First-principles data

When Fe2Co4AlGe in #123 is calculated with DFT (r2SCAN), the density ρ is 8.11 g cm⁻³, the E_hull (compound itself excluded from the hull) is -18 meV per atom, the E_coh is 4.78 eV/atom and the density of states at the Fermi level is 0.17 per eV per atom. We ran r²SCAN+U on MgNiMnO4 in #65 and found that its spin-spiral energy gain over the lowest collinear state is 0.8 meV per magnetic atom, its magnitude of the spin-spiral wave vector q is 365 ° per nm, its spin-spiral period length 2π/q is 10 Å and its deviation from collinearity of the nearest mutually rotated spins in the spin spiral is 76 °. We ran evGW0 from r²SCAN on CaLaMgTaO6 in #7 and found that its minimum direct band gap (evGW0) is 7.39 eV. We ran r²SCAN+rVV10 on GeSiSe4 in #120 and found that its formation energy from the elements is -0.40 eV/atom.